Simulation summary

Q: What does PET-OMat-S (machine-learned potential) give for La2Co2O3S2 (I4/mmm) (remark: not the ground state)?
A: The minimum optical phonon frequency ω_min at the Γ point (imaginary modes negative) is 20.43 cm-1.

Q: What does SevenNet-0 (machine-learned potential) give for trigonal nickel gallium germanide Ni₃Ga₂Ge (P3̄m1)?
A: The minimum optical phonon frequency ω_min at the Γ point (imaginary modes negative) is 57.07 cm-1.

Q: What does HSE give for cubic Be-Zn compound Be₂Zn (Fd3̄m)?
A: The calculated bandgap is 0.0 eV.

Task: estimate the LDA result for trigonal Mo₃STe₅ (P3m1).
Answer: E_f -0.2 eV/atom

Q: What does HSE give for orthorhombic BeSnPAs (I2₁2₁2₁)?
A: The lattice constant a is 5.494 Å, the b-axis length is 5.496 Å, the unit-cell parameter c is 11.06 Å, the theoretical density is 4.647 g cm⁻³, the mean distance to the closest neighbouring atom is 2.299 Å and the mean bond length at the Sn site for 4-fold coordination is 2.560 Å.

Task: estimate the SOGGA result for tetragonal AlB₂N₃ (I4̄m2) (+0.5% biaxial strain in the (001) plane).
Answer: calculated bandgap 3.0 eV

Q: What does r²SCAN give for cubic Co-Al compound Co₇Al (Fm3̄m)?
A: The cell volume per atom is 11 A^3/atom.

Task: estimate the GGA-PBEsol result for monoclinic TaNbAsN (Pc).
Answer: cell volume per atom 16 A^3/atom

Task: estimate the AM05 result for tetragonal hafnium arsenide HfAs (P4/nmm).
Answer: cell volume per atom 19 A^3/atom

Task: estimate the PET-OMAD-S (machine-learned potential) result for Cd2HgZnS4 (Amm2) (remark: without LO-TO splitting).
Answer: maximum zone-center phonon frequency (no LO-TO splitting) 307 cm-1

Task: estimate the LDA result for rhombohedral TiNb₂Si₂C₅ (R3m) (remark: doubtful: it includes the strain energy of another functional's geometry).
Answer: E_f 0.1 eV/atom

Task: estimate the r2SCAN+SOC result for tetragonal La-Au-Zn compound LaAuZn₃ (I4mm) (on the lattice of SrAuZn3).
Answer: electronic density of states near the Fermi level (within about 0.2 eV) 0.682 states/eV per atom

Task: estimate the HSE result for monoclinic Cu₂SiS₃ (+3.6% shear strain between [010] and [100]).
Answer: minimum optical phonon frequency ω_min at the Γ point (imaginary modes negative) 63.59 cm-1

Q: What does GGA-PBEsol give for orthorhombic Mo-Ru-Al compound Mo₂RuAl (Immm)?
A: The electronic density of states near the Fermi level (within about 0.2 eV) is 0.468 states/eV per atom, the mean carrier speed at the Fermi energy is 4.910 10⁵ m/s, the G_VRH is 129.0 GPa, the Hill Young's modulus EH is 330.0 GPa, the intraband plasma frequency ωp (isotropic average) is 5.737 eV and the mean ρ0 × λ over crystal directions is 9.889 10⁻¹⁶ Ω m².

Q: What does Stillinger-Weber (force field) give for orthorhombic ordered Cd₀.₂₅Hg₀.₅Zn₀.₂₅Te₀.₅S₀.₅ (Amm2)?
A: The bulk modulus B0 is 60 GPa.

Q: What does r²SCAN give for monoclinic Ca₂Cu₂Ge₂C (C2/m)?
A: The Cu-site bond distance averaged over the first neighbor shell is 1.846 Å.